{"formula": "In3Se", "sg": "R-3m", "xc": "PBEsol", "heat of formation [eV/atom]": -0.20}
{"formula": "Ga2BaB2O7", "sg": "R32", "xc": "r²SCAN", "heat of formation [eV/atom]": -2.54}
{"formula": "Cu2AuPdLu4", "sg": "Pm", "xc": "PBEsol", "heat of formation [eV/atom]": -0.57}
{"formula": "Pd5Se2", "sg": "C2/c", "xc": "r²SCAN", "heat of formation [eV/atom]": -0.21}
{"formula": "Ga2In2La3", "sg": "C2/m", "xc": "r2SCAN+SOC", "heat of formation [eV/atom]": -0.69}
{"formula": "Ag2HPO4", "sg": "P3112", "xc": "HSE06", "heat of formation [eV/atom]": -1.31}
{"formula": "NbMn2Ge", "sg": "Ama2", "xc": "PET-OMat-S (machine-learned potential)", "heat of formation [eV/atom]": -0.13}
{"formula": "Pd2SrSi2", "sg": "I4/mmm", "xc": "SevenNet-l3i5 (machine-learned potential)", "heat of formation [eV/atom]": -0.75}
{"formula": "Al4CuNiRu2", "sg": "I4mm", "xc": "HSE06", "remark": "doubtful: it includes the strain energy of another functional's geometry", "heat of formation [eV/atom]": -0.72}
{"formula": "Sr2Zn2GeSn", "sg": "P-6m2", "xc": "r2SCAN+rVV10", "heat of formation [eV/atom]": -0.61}
{"formula": "CuBaSi", "sg": "P4/nmm", "xc": "PET-OMAD-S (machine-learned potential)", "heat of formation [eV/atom]": -0.30}
{"formula": "B4As3P", "sg": "P-43m", "xc": "r²SCAN", "heat of formation [eV/atom]": -0.19}
{"formula": "Ga3InB4As6Sb2", "sg": "P1", "xc": "r2SCAN+D3(BJ)", "remark": "doubtful: it includes the strain energy of another functional's geometry", "heat of formation [eV/atom]": 0.02}
{"formula": "Al4CuPdSc2", "sg": "Amm2", "xc": "MACE-MPA-0 (machine-learned potential)", "heat of formation [eV/atom]": -0.62}
{"formula": "SnWS4", "sg": "Cm", "xc": "r²SCAN", "remark": "doubtful: it includes the strain energy of another functional's geometry", "heat of formation [eV/atom]": -0.37}
{"formula": "CuPt2", "sg": "Cmcm", "xc": "SevenNet-l3i5 (machine-learned potential)", "heat of formation [eV/atom]": -0.07}
{"formula": "AgBa2SbO6", "sg": "I4/m", "xc": "MACE-MPA-0 (machine-learned potential)", "heat of formation [eV/atom]": -1.83}
{"formula": "mercury monoxide (HgO)", "sg": "P3221", "xc": "r²SCAN", "remark": "doubtful: it includes the strain energy of another functional's geometry", "heat of formation [eV/atom]": -0.40, "observed": "formation enthalpy -89.54 kJ/mol, or -0.464 eV/atom (red hexagonal)"}
{"formula": "NiHf4Ge", "sg": "I422", "xc": "optB86b-vdW", "remark": "doubtful: it includes the strain energy of another functional's geometry", "heat of formation [eV/atom]": -0.46}
{"formula": "Zr2TaSe6", "sg": "C2/m", "xc": "mBEEF", "remark": "doubtful: it includes the strain energy of another functional's geometry", "heat of formation [eV/atom]": -1.16}
{"formula": "TiSi3O8", "sg": "Immm", "xc": "PBEsol", "heat of formation [eV/atom]": -2.84}
{"formula": "AlNi3La2Ge4", "sg": "P-4m2", "xc": "PBEsol", "heat of formation [eV/atom]": -0.74}
{"formula": "La8CdMg5Ge2", "sg": "I4/mmm", "xc": "PET-OMAD-S (machine-learned potential)", "heat of formation [eV/atom]": -0.38}
{"formula": "ordered SrSe0.75Te0.25", "sg": "Pmmm", "xc": "MACE-MPA-0 (machine-learned potential)", "heat of formation [eV/atom]": -1.98}